Simulation summary

With r²SCAN+rVV10, we obtain for tetragonal Ba₂ZrO₄(001) with an orthorhombic LaRh(001) overlayer a minimum distance across the interface d_min of 2.18 Å and an interface dipole of 2.19 eV.